Simulation summary

PBEsol+DMFT gives a neutral Cu interstitial in NbVI6 (P-31m) (24-atom cell) a largest persistent d-electron local moment in the paramagnet of 2.852 μB and a maximum equal-time d-shell moment of 3.039 μB.
HSE06 gives cadmium incorporated on the gold sublattice in Ba-Au-Sn compound BaAu<sub>2</sub>Sn (#166) (1 of 16 replaced) a substitution energy E<sub>sub</sub> of 0.4 eV.
EAM (force field) predicts that the Ni-Cu compound NiCu (#12) has an average volume per atom of 11 Å^3/atom.
PBEsol predicts that the (100) facet of As<sub>4</sub>Hg<sub>2</sub>SiSn (#82) (6.0-Å-thick slab) has a conduction band minimum below the vacuum level of 4.0 eV.